Pd₃Zr₂₅Ge₁₂ (P3̄1m, no. 162) (species: N2 O2) was studied in r²SCAN, where its negative of the reaction energy for N₂ uptake equals 7.65 eV per molecule, its first-step N₂ uptake by mass equals 0.8 %, its negative of the reaction energy for O₂ uptake equals 11.09 eV per molecule and its first-step O₂ uptake by mass equals 0.9 %. Within r²SCAN, CaAl3 (P63/mmc) (species: N2) is found to have a negative of the reaction energy for N₂ uptake of 6.52 eV per molecule and a first-step N₂ uptake by mass of 11.6 %.